Computed values

- amorphous Ga-Zn-O with Ga:Zn = 1:5, Zn atom (bonded to 4 O; 3.61 Å from the defect) (the lower in shift of 2 such) at an O vacancy holding one H (charge -1; as H on metal; the missing O was bonded to 4 Zn; nearest metals Zn at 1.9 Å, Zn at 2.0 Å, Zn at 2.1 Å, Zn at 2.2 Å and Zn at 3.4 Å): DFT (r2SCAN) (remark: not checked against measurements; a learned potential made the glass; it may ionize in a larger cell; metals trap two of the electrons, and in HSE06 such forms are almost never as stable as charge +1; without the cell's charged background, about 0.2 eV higher per unit of positive charge; with the core hole its sign may differ) Zn 1s XPS binding energy shift (initial-state approximation) referenced to the mean of all Zn sites in the defect-free film -0.08 eV, change in the atom's initial-state Zn 1s binding energy on introducing the defect 0.00 eV
- α-Al2O3 [R-3c], Ca on Al's site next to Hf on Al's site, charge +2, spin 1, about C1 symmetry, nucleus: Al with 6 O at 1.79 to 2.16 Å, 5.86 Å from the atom with the most spin: DD-PBE0 on HSE06 geometries (remark: the isotropic part lacks core polarization) isotropic ²⁷Al HFCC -13.4 MHz, b(²⁷Al) = (A_∥ − A_iso)/2 0.33 MHz